[r2SCAN meta-GGA] NbTa2C3 (10-10) in P-3m1, no. 164, 10.9 Å slab: surface energy σ = 3.4 J m-2
[PET-OMAD-S (machine-learned potential)] Pb3MgS4 in R-3m, no. 166: E_form = -0.8 eV per atom
[r2SCAN meta-GGA] Pt3LaSb in I4mm, no. 107, neutral Pt vacancy (VPt) (9-fold site), supercell of 25 atoms: mean outward relaxation of the nearest neighbours around the defect = -0.068 Å, displacement d_max of the most displaced host atom = 0.112 Å
[r2SCAN meta-GGA] PdRh4Mg5 (110) in P4/mmm, no. 123, 4.4 Å slab: work function Φ = 3.8 eV
[PET-OMAD-S (machine-learned potential)] Sc8Ge3BiTe4 in R-3m, neutral Ge-on-Te antisite (site 2 of 2), 32-atom cell, from the pure elements: formation energy = 2.0 eV
[r2SCAN meta-GGA] Al2InP2Sb (11-20) in P3m1, no. 156, 8.1 Å slab: VBM depth below vacuum = 5.1 eV
[DFT (PBEsol)] TaYN2O in Pmc21, no. 26 (remark: doubtful): effective mass of electrons = 1.02 m_0
[HSE06@PBE] ordered GaP0.2As0.8 (100) in Imm2, no. 44, 4.0 Å slab: conduction band minimum below the vacuum level = 3.4 eV
[AM05] HfLi2Cs2Se4 in C222, no. 21, neutral O interstitial (O_i), supercell of 36 atoms: computed largest eigenvalue gap in the neighborhood of the Fermi level = 2.425 eV, computed HOMO-LUMO gap = 2.425 eV
[r2SCAN meta-GGA] Ti2VSi3 in Amm2, (010) surface, 3.7 Å film (remark: doubtful: it includes the strain energy of another functional's geometry): surface energy σ = 2.2 J m-2
[DFT (PBEsol)] AgMgRbTe2 (100) in I-4m2, no. 119, 13.4 Å slab: VBM depth below vacuum = 4.4 eV
[HSE06@PBE] Al2GaInP2Sb2 (010) in Cm, no. 8, 6.2 Å slab: computed electronic band gap = 1.1 eV